Computed values

Compound  Case  Functional  Mean Ce charge state from Bader partitioning, positive for electron loss [e]  Mean Hf charge state from Bader partitioning, positive for electron loss [e]  Mean O charge state from Bader partitioning, positive for electron loss [e]
antipolar orthorhombic (Pbca) HfO2 with Ce on 12.5% of the cation sites  clamped to the polar phase's (111) plane at +2% biaxial strain, in its own lowest orientation, one quasi-random Hf28Ce4O64 cell  r2SCAN+rVV10  2.41  2.73  -1.35